First-principles data

Task: estimate the DFT-HSE06 result for tetragonal Hf₂MnIr₂PtAl₂ [P4̄m2].
Answer: density of states within about 0.4 eV of the Fermi level 0.193 states/eV per atom

Task: estimate the MACE-MPA-0 (machine-learned potential) result for the (110) α-FeSi₂ surface (t_film = 9.5 Å).
Answer: surface energy 1.59 J/m2

Q: What does DFT-r2SCAN give for a neutral Mn vacancy (8-fold site) in Mn4FeGe3 [P-31m] (32-atom cell, from the pure elements)?
A: The formation energy is 1.15 eV.

Q: What does HISS give for orthorhombic RuBiPb [Fdd2]?
A: The density of states within about 0.4 eV of the Fermi level is 0.416 states/eV per atom.

Q: What does HISS give for the (001) orthorhombic Hf₂Zn₃ surface [Cmcm] (t_film = 4.2 Å)?
A: The calculated band gap is 0.00 eV.

Q: What does SevenNet-l3i5 (machine-learned potential) give for a neutral Ni-on-Y antisite in Y2Ni3ZnGa4 [P-4m2] (30-atom cell, from the pure elements)?
A: The formation energy is 3.31 eV.

Q: What does HISS give for the (100) orthorhombic SrAg₄Ge₂ surface [Cmmm] (t_film = 8.8 Å)?
A: The calculated band gap is 0.00 eV.

Task: estimate the DFT-PBEsol result for the (112̄0) hexagonal LiAgC₂ surface [P6̄m2] (t_film = 7.5 Å).
Answer: ionization potential 6.70 eV

Task: estimate the optB86b-vdW result for Cd incorporated on the In sublattice (Cd_In) in orthorhombic Sc₂InN₃ [Pmmm] (1 out of 4).
Answer: calculated widest gap near the Fermi level 0.596 eV and calculated gap between filled and empty levels 0.000 eV

Q: What does DFT-PBEsol give for Ni substituting for Mg in AlB2-type MgB2 [P6/mmm] (1 in 8)?
A: The substitution energy is 0.61 eV.

Q: What does DFT-HSE06 give for Bi incorporated on the In sublattice (Bi_In) in chalcopyrite CuInSe₂ (1 out of 8) (remark: doubtful: it includes the strain energy of another functional's geometry)?
A: The substitution energy is 1.66 eV.

Task: estimate the HSEsol result for CaCu2As2 [P4/nmm].
Answer: density of states within about 0.2 eV of the Fermi level 0.230 states/eV per atom